Computed values

We ran r2SCAN on BaMgCu in P4/nmm and found that its magnetization M is 0.0 μB/atom.